{"compound": "rhombohedral InSnBr3", "space_group": "R3c", "method": "r²SCAN+rVV10", "total magnetic moment per atom [μ_B/atom]": 0.00}
{"compound": "trigonal Ca3Ni2Zn2P4", "space_group": "P-3m1", "method": "DFT-r2SCAN", "remark": "the magnetic order is undecided", "total magnetic moment per atom [μ_B/atom]": 0.05}
{"compound": "CsCl-type cesium bromide", "method": "DFT-r2SCAN", "total magnetic moment per atom [μ_B/atom]": 0.00}
{"compound": "monoclinic Ca2VWO6", "space_group": "P21/c", "method": "DFT-r2SCAN", "total magnetic moment per atom [μ_B/atom]": 0.00}
{"compound": "LaMg4Pd", "space_group": "Pmma", "method": "DFT-r2SCAN", "total magnetic moment per atom [μ_B/atom]": 0.00}
{"compound": "tetragonal CuHg2GaSe4", "space_group": "I-42m", "method": "r²SCAN+rVV10", "total magnetic moment per atom [μ_B/atom]": 0.00}
{"compound": "hexagonal Y10In3Bi3", "space_group": "P-62m", "method": "r²SCAN+rVV10", "remark": "the magnetic order is undecided", "total magnetic moment per atom [μ_B/atom]": 0.07}
{"compound": "tetragonal PrCr2Si2C", "space_group": "P4/mmm", "method": "DFT-r2SCAN", "remark": "4f moments left out", "total magnetic moment per atom [μ_B/atom]": 0.00}
{"compound": "Hf2ZrC3", "space_group": "P-3m1", "method": "DFT-r2SCAN", "total magnetic moment per atom [μ_B/atom]": 0.00}
{"compound": "orthorhombic ZnP", "space_group": "Pbca", "method": "DFT-r2SCAN", "total magnetic moment per atom [μ_B/atom]": 0.00}
{"compound": "orthorhombic CdZn2O3", "space_group": "Cmc21", "method": "DFT-r2SCAN", "total magnetic moment per atom [μ_B/atom]": 0.00}
{"compound": "Mg3IrO6", "space_group": "R-3", "method": "DFT-r2SCAN", "total magnetic moment per atom [μ_B/atom]": 0.00}
{"compound": "Bi2Fe2In2O9", "space_group": "Pbam", "method": "r²SCAN+U", "total magnetic moment per atom [μ_B/atom]": 0.00}
{"compound": "triclinic CuSnF6", "space_group": "P-1", "method": "r²SCAN+U", "remark": "the magnetic order is undecided", "total magnetic moment per atom [μ_B/atom]": 0.00}
{"compound": "HgZnPb2Sb4", "space_group": "I-4", "method": "r²SCAN+rVV10", "total magnetic moment per atom [μ_B/atom]": 0.00}
{"compound": "tetragonal La2ZnO4", "space_group": "P42/ncm", "method": "DFT-HSE06", "total magnetic moment per atom [μ_B/atom]": 0.00}